Computed values

We ran r2SCAN+rVV10 on the (0001) surface plane of trigonal PtIr2 (P-3m1, trigonal) and found that its surface energy per unit area is 2.38 J/m^2.